Simulation summary

Calculations on a C atom (bonded to 2 H, C and Al; one of 3 alike) of intact adsorbed AlEt3 on β-Si3N4(0001) surface with 6.0 F and 6.0 NH per nm² (adsorbed at an areal density of 0.67/nm²) with PBEsol ΔSCF on r²SCAN+rVV10 geometries (remark: not checked against measurements; at best metastable, as a reacted form is lower) yield a C 1s CLS (ref. C bonded to 2 H, C and Al in AlEt3 gas) of -1.18 eV.
With ωB97M-V//r²SCAN+rVV10, we obtain for the etch step *Ga + *PH2 + HCl(g) → *Ga-Cl + PH3(g) (HCl turning PH2 into PH3; once the site has reacted with 2 HCl) on bare GaP(110) (1.25 nm² cell) (remark: not checked against measurements; a better way to the gas may need less) a desorption energy of the volatile product of 1.01 eV.